Computed values

Mg4N2HF (Imma) / SCAN+rVV10 (remark: doubtful: the cell and its end members may not have kept one structure) / ΔE_mix vs. Fd-3m Mg2NF and Fd-3m Mg2NH: 3.629 meV atom⁻¹